Task: estimate the SCAN result for Hf2Pd2GaBi (space group P-4m2).
Answer: theoretical bandgap 0.39 eV

Task: estimate the HSEsol result for Hg2CaGe (space group Fm-3m).
Answer: theoretical bandgap 0.00 eV

Task: estimate the DFT-r2SCAN result for La2Pt3Ag3 (space group Amm2) (using the La2Pt3Hg3 cell parameters).
Answer: theoretical bandgap 0.00 eV

Q: What does WC give for hexagonal germanium(IV) oxide?
A: The theoretical bandgap is 2.95 eV.
As measured, it has a band gap of 6.6 eV (hexagonal, quartz type).

Task: estimate the rSCAN result for NaTlMnH6 (space group F-43m) (remark: not the ground state).
Answer: theoretical bandgap 0.83 eV

Q: What does PBE0@PBE give for ordered Hg0.375Mg0.625S0.875Se0.125 (space group P3m1) ((0001) in-plane biaxial strain of +2%)?
A: The theoretical bandgap is 2.16 eV.

Task: estimate the revM06 result for tetrapotassium cadmium hexachloride (space group R-3c) ((0001) in-plane biaxial strain of +3%).
Answer: theoretical bandgap 6.85 eV

Q: What does DFT-PBEsol give for NaBaHgBi (space group F-43m) ((111) in-plane biaxial strain of +1%)?
A: The theoretical bandgap is 0.63 eV.

Task: estimate the DFT-HSE06 result for MnBAsO (space group Pmc21).
Answer: theoretical bandgap 0.00 eV

Task: estimate the DFT-HSE06 result for TiSn3O8 (space group Immm) ((001) in-plane biaxial strain of +2%).
Answer: theoretical bandgap 3.44 eV

Q: What does PBEsol+DMFT give for PdNi3Ge2 (space group P4mm)?
A: The theoretical bandgap is 0.00 eV.

Q: What does DFT-HSE06 give for Mg2PdO3 (space group Immm) (using the Mg2NiO3 cell parameters) (remark: doubtful: a missing or small moment may come from starting with too little spin, or none)?
A: The theoretical bandgap is 0.00 eV.

Task: estimate the HSEsol result for Sr2Cu2Al (space group R-3m).
Answer: theoretical bandgap 0.00 eV

Q: What does DFT-HSE06 give for TaMnNiRh (space group I-4m2) (-0.75% uniaxial strain parallel to [001]) (remark: doubtful: it relaxed to a cell whose proportions differ from the given one's by over 8%)?
A: The theoretical bandgap is 0.00 eV.

Q: What does RS-DDH give for YBrClI (space group P-1) (+1% [010] uniaxial strain, lateral dimensions fixed)?
A: The theoretical bandgap is 4.27 eV.

Task: estimate the DFT-HSE06 result for BaCa5O6 (space group C2/m) ((001) in-plane biaxial strain of -1.5%).
Answer: theoretical bandgap 4.77 eV